| compound | space group | system | functional | remark | result |
|---|---|---|---|---|---|
| Ti2Mo2SeTe7 | P3m1 | - | LDA | - | density of states within about 0.4 eV of the Fermi level 0.476 states/eV per atom |
| CuO | #194 | under biaxial strain of +3% in the (0001) plane, other dimensions fixed | PBE+D3(BJ) | doubtful | density of states within about 0.4 eV of the Fermi level 1.061 states/eV per atom |
| HfNbO4 | Pmn21 | - | PBEsol | - | density of states within about 0.4 eV of the Fermi level 0.486 states/eV per atom |
| MnIr | #123 | - | PBEsol | doubtful: the run may have ended in a false, metastable or unconverged electronic or spin state | density of states within about 0.4 eV of the Fermi level 0.982 states/eV per atom; largest spin moment on one atom 2.028 μB |
| Zr4Al3C6 | P63/mmc | +2% uniaxial strain along [11-20] | PBEsol | - | density of states within about 0.4 eV of the Fermi level 0.098 states/eV per atom; energy relative to the unstrained cell 5.516 meV/atom; uniaxial stress, positive in tension 7.319 GPa |
| ordered Ta₀.₂₅Nb₀.₇₅Co₃ | #25 | uniaxially strained by -3.6% along [010], zero transverse strain | LDA | - | density of states within about 0.4 eV of the Fermi level 1.073 states/eV per atom |
| Ti₂WHfO₈ | #8 | uniaxially strained by +4.5% along [010], zero transverse strain | LDA | - | density of states within about 0.4 eV of the Fermi level 0.324 states/eV per atom; energy relative to the unstrained cell 28.52 meV/atom; uniaxial stress, positive in tension 15.48 GPa |
| Os₂LiNa₂O₆ | #148 | - | PBE | - | density of states within about 0.4 eV of the Fermi level 0.454 states/eV per atom; spin polarisation near the Fermi level 13.09 %; largest spin moment on one atom 0.212 μB |
| RuTaSi | #46 | biaxially strained by +2% in the (001) plane | rev-vdW-DF2 | - | density of states within about 0.4 eV of the Fermi level 0.694 states/eV per atom |
| Fe7Co6Ni | P2/m | - | PBEsol | - | density of states within about 0.4 eV of the Fermi level 0.855 states/eV per atom; spin polarisation near the Fermi level -64.17 %; largest spin moment on one atom 2.782 μB |
| SbCrO₃ | #99 | - | rev-vdW-DF2 | - | density of states within about 0.4 eV of the Fermi level 0.128 states/eV per atom; largest spin moment on one atom 2.565 μB |
| rhombohedral Sb | R-3m | - | r2SCAN | doubtful | density of states within about 0.4 eV of the Fermi level 0.141 states/eV per atom |
| Pt₆Si₅ | #11 | uniaxially strained by -3% along [010], zero transverse strain | SCAN | - | density of states within about 0.4 eV of the Fermi level 0.138 states/eV per atom |
| ordered Hf₀.₅Ti₀.₅NbSi₄ | #8 | - | LDA (VWN) | - | density of states within about 0.4 eV of the Fermi level 0.409 states/eV per atom |
| NiCoO₂ | #10 | biaxially strained by +0.8% in the (100) plane | PBE | doubtful | density of states within about 0.4 eV of the Fermi level 0.842 states/eV per atom |
| CuRh | #59 | - | PBE | - | density of states within about 0.4 eV of the Fermi level 1.084 states/eV per atom; energy relative to the P-6m2 order -31.07 meV/atom |
| Ta4OSe7 | P3m1 | - | PBEsol | doubtful | density of states within about 0.4 eV of the Fermi level 0.649 states/eV per atom |
| RhTa3O8 | P2/m | - | vdW-DF2 | doubtful: the average over energy may be far from the value at the Fermi level itself, and can even change the other way | density of states within about 0.4 eV of the Fermi level 0.397 states/eV per atom |
| Nb₇HfC₂N₆ | #25 | P = 15 GPa | revTPSS | - | density of states within about 0.4 eV of the Fermi level 0.414 states/eV per atom |
| NiCoGeSi | #6 | - | LAK | - | density of states within about 0.4 eV of the Fermi level 0.294 states/eV per atom |
| Ti2S2SeTe | P3m1 | - | r2SCAN | - | density of states within about 0.4 eV of the Fermi level 0.517 states/eV per atom |
| In8N7As | Cm | - | revPBE+D3(BJ) | - | density of states within about 0.4 eV of the Fermi level 0.057 states/eV per atom |
| In₇Cu₂Ag₂Au | #3 | P = 2 GPa | r2SCAN | - | density of states within about 0.4 eV of the Fermi level 0.342 states/eV per atom |
| Pt₂FeMn | #47 | +1.6% [010] uniaxial strain | LDA | - | density of states within about 0.4 eV of the Fermi level 0.740 states/eV per atom; largest spin moment on one atom 3.550 μB |